| formula | space group | case | measured | theory | result |
|---|---|---|---|---|---|
| monoclinic Cu3MgS3Se | Pm | - | - | PET-MAD-S 1.6 (machine-learned potential) | lowest zone-center optical phonon frequency (negative if imaginary) 64.36 cm-1 |
| monoclinic InO6Sc3 | Cm | - | - | MACE-MPA-0 (machine-learned potential) | lowest zone-center optical phonon frequency (negative if imaginary) 65.58 cm-1 |
| HgZn2Se3 | Immm | - | - | MACE-MPA-0 (machine-learned potential) | lowest zone-center optical phonon frequency (negative if imaginary) -66.88 cm-1 |
| C15 HfNi2 | - | - | - | PET-MAD-S 1.6 (machine-learned potential) | lowest zone-center optical phonon frequency (negative if imaginary) 96.40 cm-1 |
| Na6CdI8 | Fm-3m | - | - | PET-OMAD-S (machine-learned potential) | lowest zone-center optical phonon frequency (negative if imaginary) 35.98 cm-1 |
| tetragonal Al2Mn2PbSi | P4mm | - | - | MACE-MPA-0 (machine-learned potential) | lowest zone-center optical phonon frequency (negative if imaginary) 97.39 cm-1 |
| Bi2STe2 | - | 2D sheet | - | PBE+D3(BJ) | lowest zone-center optical phonon frequency (negative if imaginary) 40.80 cm-1 |
| TiGeO4 | F-43m | at 4.5 GPa | - | r2SCAN meta-GGA | lowest zone-center optical phonon frequency (negative if imaginary) -128.7 cm-1 |
| CdZnTe2 | P3m1 | -2% uniaxial strain along [11-20] | - | MACE-MPA-0 (machine-learned potential) | lowest zone-center optical phonon frequency (negative if imaginary) 34.05 cm-1 |
| Li2TaAsO6 | R3 | - | - | CHGNet 0.3.0+D3(BJ) (machine-learned potential) | lowest zone-center optical phonon frequency (negative if imaginary) 91.45 cm-1 |
| HfCrFe2 | P4/mmm | -1.2% uniaxial strain along [001] | - | PET-MAD-S 1.6 (machine-learned potential) | lowest zone-center optical phonon frequency (negative if imaginary) 92.01 cm-1 |
| SbScSeTe2 | - | 2D sheet, cell parameters taken from AsSbSeTe2 | - | DFT (PBE) | lowest zone-center optical phonon frequency (negative if imaginary) 36.50 cm-1 |
| AsBN2 | R3m | - | - | DFT-LDA | lowest zone-center optical phonon frequency (negative if imaginary) 26.87 cm-1 |
| orthorhombic Cd2PdZn | Pmm2 | - | - | MACE-MPA-0 (machine-learned potential) | lowest zone-center optical phonon frequency (negative if imaginary) 66.59 cm-1 |
| SrMgS2 | R-3m | -1% uniaxial strain along [11-20] | - | PET-MAD-S 1.6 (machine-learned potential) | lowest zone-center optical phonon frequency (negative if imaginary) 134.9 cm-1 |
| tetragonal Mn2NiZn | P4/mmm | - | - | MACE-MPA-0 (machine-learned potential) | lowest zone-center optical phonon frequency (negative if imaginary) 75.31 cm-1 |
| 2H-silicon carbide | P63mc | +2.4% uniaxial strain parallel to [1-100] | unstrained SiC (2H, P63mc): electronic permittivity 6.51 (in the basal plane) | DFT (PBEsol) | lowest zone-center optical phonon frequency (negative if imaginary) 251.5 cm-1; mean electronic dielectric constant ε∞ 7.207 |
| NiAs-type CuSn | - | +1% uniaxial deformation along [0001], cell otherwise fixed | - | PET-MAD-S 1.6 (machine-learned potential) | lowest zone-center optical phonon frequency (negative if imaginary) 97.73 cm-1 |
| PbSi5N8 | F-43m | - | - | PET-OMAD-S (machine-learned potential) | lowest zone-center optical phonon frequency (negative if imaginary) 187.8 cm-1 |
| trigonal Hf3SSe5 | P3m1 | - | - | r2SCAN+rVV10 | lowest zone-center optical phonon frequency (negative if imaginary) 17.78 cm-1 |
| tetragonal MgO2Zn | I-42d | +0.5% biaxial strain parallel to (100) | - | DFT (PBEsol) | lowest zone-center optical phonon frequency (negative if imaginary) 148.0 cm-1; mean electronic dielectric constant ε∞ 3.769; directionally averaged long-wavelength refractive index 1.941 |
| Nb4SbAsN2 | Pc | - | - | PET-OMat-S (machine-learned potential) | lowest zone-center optical phonon frequency (negative if imaginary) 63.15 cm-1 |
| monoclinic indium monosulfide (InS) | C2/m | (010) biaxial strain, ε∥ = +3%, ε⊥ = 0 | - | DFT-LDA | lowest zone-center optical phonon frequency (negative if imaginary) 60.05 cm-1 |
| tetragonal Ge2Si | I-4m2 | +2% biaxial strain parallel to (001) | - | DFT (PBEsol) | lowest zone-center optical phonon frequency (negative if imaginary) 80.34 cm-1 |